DFT results

formula	case	theory	remark	result
amorphous indium gallium zinc oxide with an atomic ratio of In:Ga:Zn = 1:3:2	O atom (bonded to 2 In and 1 Ga at 1.90 to 2.14 Å), defect-free, melt-quenched sample 2	LAK on r²SCAN geometries	such values missed their lab check; a learned potential made the glass	¹⁷O NMR quadrupolar coupling parameter C_Q 5.46 MHz
a-InGaZnO4 (cooling rate 270 K/ps)	O atom (neighbours Zn at 2.03 Å (which has 5 O), In at 2.05 Å (6 O), In at 2.14 Å (4 O); 3.57 Å from the defect) at an O vacancy holding one H (charge -1; as H on metal; the missing O was bonded to 1 In, 1 Ga and 1 Zn; nearest metals Zn at 1.6 Å, In at 2.0 Å, Ga at 2.5 Å, Zn at 3.1 Å and Zn at 3.5 Å)	LAK on r²SCAN geometries	such values missed their lab check; a learned potential made the glass; it may ionize in a larger cell; metals trap two of the electrons, and in HSE06 such forms are almost never as stable as charge +1; includes a lasting rearrangement of the glass	¹⁷O NMR quadrupolar coupling parameter C_Q 4.76 MHz; quadrupolar asymmetry 0.07
amorphous Ga-Zn-O with Ga:Zn = 1:5	O atom (bonded to 1 Ga and 2 Zn; 3.85 Å from the defect) at interstitial H (charge +1; as a hydroxyl; nearest metals Ga at 2.3 Å, Zn at 2.6 Å, Ga at 2.7 Å, Zn at 2.9 Å and Zn at 3.1 Å)	r2SCAN	such values missed their lab check; a learned potential made the glass	¹⁷O NMR quadrupolar coupling parameter C_Q 5.50 MHz; quadrupolar asymmetry 0.40
amorphous indium gallium zinc oxide with an atomic ratio of In:Ga:Zn = 1:3:6	O atom (neighbours Ga at 1.93 Å (which has 4 O), Zn at 2.00 Å (4 O), Zn at 2.00 Å (4 O), In at 2.51 Å (5 O); 2.87 Å from the defect) at an O vacancy (charge +2; the missing O was bonded to 1 In and 2 Zn; nearest metals In at 2.3 Å, Zn at 2.6 Å, Zn at 2.9 Å, Zn at 2.9 Å and Zn at 3.1 Å)	r2SCAN	such values missed their lab check; a learned potential made the glass; the sign means little, as η is near 1	¹⁷O NMR quadrupolar coupling parameter C_Q -2.25 MHz; quadrupolar asymmetry 0.97
amorphous indium gallium zinc oxide with an atomic ratio of In:Ga:Zn = 1:1:2	O atom (bonded to 1 In and 3 Zn at 1.92 to 2.19 Å), defect-free, melt-quenched sample 3	LAK on r²SCAN geometries	such values missed their lab check; a learned potential made the glass	¹⁷O NMR quadrupolar coupling parameter C_Q 1.12 MHz
amorphous In-Ga-O with In:Ga = 1:1	O atom (bonded to 1 In and 2 Ga at 1.82 to 2.14 Å), defect-free, melt-quenched sample 4	HSE06 on r²SCAN geometries	such values missed their lab check; a learned potential made the glass	¹⁷O NMR quadrupolar coupling parameter C_Q 6.66 MHz
amorphous Ga-Zn-O with Ga:Zn = 5:1	O atom (bonded to 3 Ga; 3.29 Å from the defect) at an O vacancy holding one H (charge -1; as H on metal; the missing O was bonded to 2 Ga and 2 Zn; nearest metals Ga at 1.4 Å, Ga at 1.7 Å, Ga at 2.1 Å, Ga at 3.0 Å and Ga at 3.6 Å)	r2SCAN	such values missed their lab check; a learned potential made the glass; metals trap two of the electrons, and in HSE06 such forms are almost never as stable as charge +1	¹⁷O NMR quadrupolar coupling parameter C_Q 5.35 MHz; quadrupolar asymmetry 0.36
amorphous In-Zn-O with In:Zn = 2:1	O atom (of a hydroxyl; neighbours Zn at 1.96 Å (which has 4 O), In at 2.30 Å (5 O), In at 2.49 Å (7 O); H at 0.984 Å; 0.98 Å from the defect) at interstitial H (charge -1; as a hydroxyl; nearest metals In at 2.3 Å, Zn at 2.3 Å, In at 2.4 Å, In at 2.5 Å and In at 2.9 Å)	r2SCAN	such values missed their lab check; a learned potential made the glass; it may ionize in a larger cell; metals trap two of the electrons, and in HSE06 such forms are almost never as stable as charge +1; includes a lasting rearrangement of the glass; the sign means little, as η is near 1	¹⁷O NMR quadrupolar coupling parameter C_Q 4.55 MHz; quadrupolar asymmetry 0.98
amorphous In-Ga-Zn oxide (In:Ga:Zn = 2:1:3)	O atom (bonded to 1 In, 1 Ga and 2 Zn; 3.16 Å from the defect) at an O vacancy holding two H (charge +2; as one H on metal and a hydroxyl; the missing O was bonded to 1 In and 3 Zn; nearest metals Zn at 1.7 Å, Zn at 2.2 Å, Zn at 2.2 Å, In at 2.5 Å and Zn at 3.0 Å)	r2SCAN	such values missed their lab check; a learned potential made the glass	¹⁷O NMR quadrupolar coupling parameter C_Q 2.09 MHz; quadrupolar asymmetry 0.36
amorphous indium gallium zinc oxide with an atomic ratio of In:Ga:Zn = 2:1:1	O atom (bonded to 1 Ga and 2 Zn; 3.38 Å from the defect) at an O vacancy (charge +2; the missing O was bonded to 1 In and 2 Ga; nearest metals In at 2.0 Å, Ga at 2.6 Å, Ga at 2.7 Å, Zn at 3.1 Å and Zn at 3.3 Å)	LAK on r²SCAN geometries	such values missed their lab check; a learned potential made the glass	¹⁷O NMR quadrupolar coupling parameter C_Q 4.44 MHz
amorphous In-Ga-O with In:Ga = 3:1	O atom (bonded to 2 In and 1 Ga; to 3 In and 1 Ga without the defect; 2.13 Å from the defect) at an O vacancy holding one H (charge +1; as H on metal; the missing O was bonded to 4 In; nearest metals In at 2.1 Å, In at 2.2 Å, In at 2.3 Å, In at 3.0 Å and Ga at 3.3 Å)	r2SCAN	such values missed their lab check; a learned potential made the glass	¹⁷O NMR quadrupolar coupling parameter C_Q 3.31 MHz; quadrupolar asymmetry 0.31
amorphous In-Ga-Zn oxide (In:Ga:Zn = 2:3:1)	O atom (bonded to 2 Ga and 1 Zn; 2.80 Å from the defect) at an O vacancy holding one H (charge -1; as H on metal; the missing O was bonded to 1 In and 2 Ga; nearest metals Ga at 2.0 Å, In at 2.1 Å, Ga at 2.2 Å, Ga at 2.6 Å and Ga at 3.4 Å)	HSE06 on r²SCAN geometries	such values missed their lab check; a learned potential made the glass; it may ionize in a larger cell; metals trap two of the electrons, and in HSE06 such forms are almost never as stable as charge +1	¹⁷O NMR quadrupolar coupling parameter C_Q 5.52 MHz
amorphous indium gallium zinc oxide with an atomic ratio of In:Ga:Zn = 3:1:2	O atom (bonded to 3 In at 2.04 to 2.08 Å), defect-free, melt-quenched sample 3	r²SCAN with semicore states	such values missed their lab check; a learned potential made the glass	¹⁷O NMR quadrupolar coupling parameter C_Q 4.14 MHz
amorphous In2O3	O atom (bonded to 4 In; 3.05 Å from the defect) at interstitial H (charge -1; as a hydroxyl; nearest metals In at 2.6 Å, In at 2.6 Å, In at 2.8 Å, In at 2.9 Å and In at 3.0 Å)	LAK on r²SCAN geometries	such values missed their lab check; a learned potential made the glass; it may ionize in a larger cell; metals trap two of the electrons, and in HSE06 such forms are almost never as stable as charge +1; includes a lasting rearrangement of the glass	¹⁷O NMR quadrupolar coupling parameter C_Q -0.92 MHz
amorphous In-Ga-O with In:Ga = 1:2	O atom (bonded to 3 Ga; 3.30 Å from the defect) at interstitial H (charge -1; as H on metal; nearest metals Ga at 1.8 Å, In at 1.9 Å, In at 2.7 Å, Ga at 2.9 Å and Ga at 3.4 Å)	r2SCAN	such values missed their lab check; a learned potential made the glass; usually not the lowest form at this charge	¹⁷O NMR quadrupolar coupling parameter C_Q 6.41 MHz; quadrupolar asymmetry 0.33
amorphous In-Ga-O with In:Ga = 1:5	O atom (bonded to 3 Ga; 3.92 Å from the defect) at interstitial H (charge +1; as a hydroxyl; nearest metals Ga at 2.4 Å, Ga at 2.5 Å, In at 2.7 Å, Ga at 2.8 Å and Ga at 3.0 Å)	LAK on r²SCAN geometries	such values missed their lab check; a learned potential made the glass	¹⁷O NMR quadrupolar coupling parameter C_Q 5.67 MHz